Computed values

oxygen interstitial near the heterointerface of an amorphous HfO2 film on amorphous In2O3, 6.8 Å into the amorphous In2O3 from interface 1, bonded to 1 In + 2 O at charge +2, bonded to 4 In at charge -2 / DFT (r2SCAN) (remark: one site in one model; a metastable level in HSE06; the glass itself may hold the carrier; includes a wider rearrangement of the stack; the defect moves or rebonds away from this site; not converged with the cell's size; its depth differs with its charge; the same calculation in HSE06 missed its lab check) / transition level above valence band of amorphous In2O3 (-1/-2) 0.83 eV